r2SCAN molecular dynamics predicts that the recoil ejection of HfBr2 from the surface of reconstructed clean monoclinic HfO2(001) in which each replaced O then gave way to 2 Br, at 2.8 per nm² (Hf at z_top − 2.47 Å (z_top = highest atom), HfBr2 kicked as one unit along the outward normal with its shared ligands, bonded to the surface via 3 Hf-O and 2 Br-Hf, A = 1.06 nm², T = 0 K, 11.77 eV recoil, single trajectory, fragment = kicked atoms + ligands that went with them − any that came off) (remark: may be off, as the trajectory didn't conserve energy well) has a magnetic moment within the departing fragment's atomic spheres at 20.04 fs of 0.00 Bohr magnetons, a magnetic moment within the departing fragment's atomic spheres at 44.04 fs of 0.00 Bohr magnetons, a magnetic moment within the departing fragment's atomic spheres at 71.04 fs of 0.00 Bohr magnetons, a magnetic moment within the departing fragment's atomic spheres at 104.04 fs of 0.00 Bohr magnetons, a magnetic moment within the departing fragment's atomic spheres at 146.04 fs of 0.00 Bohr magnetons and a magnetic moment within the departing fragment's atomic spheres at 203.04 fs of 0.00 Bohr magnetons.
r2SCAN molecular dynamics predicts that the recoil ejection of SiF(OH) from the surface of amorphous SiO2 bearing OH, reconstructed and then loaded with 0.7 HF per square nanometre (15.68 eV kick of the SiF(OH) group as a whole away from the surface along its normal, attached through 2 Si-O bonds, Si 2.58 Å below the topmost atom, 1.45 nm² cell at 0 K, one trajectory, fragment = kicked atoms with any co-departing ligands, minus dropped ones) (remark: a learned potential made the glass) has a magnetic moment within the departing fragment's atomic spheres at 154.25 fs of 0.00 Bohr magnetons and a magnetic moment within the departing fragment's atomic spheres at 191.75 fs of 0.00 Bohr magnetons.